Simulation summary

compound & symmetry & case & functional & remark & low-field Hall coefficient R0 for H ∥ a at T = 295 K [×10⁻¹⁰ m³/C] & weak-field ordinary Hall constant at 295 K for a c-axis field (positive if hole-like) [×10⁻¹⁰ m³/C] & ordinary Hall coefficient R0 in the weak-field limit at 295 K, averaged over directions (negative for electron-like carriers) [×10⁻¹⁰ m³/C] \\
\hline
hexagonal Re2 Y1 & P6₃/mmc & DFT-r2SCAN optimised crystal structure & r2SCAN + Boltzmann transport with a constant mean free path & this method missed its lab check; the mean Hall coefficient's sign depends on the scattering that is assumed; the bands' parts of the mean Hall coefficient nearly cancel, so unequal scattering could change even its sign & -2.22 & 0.952 & -1.16 \\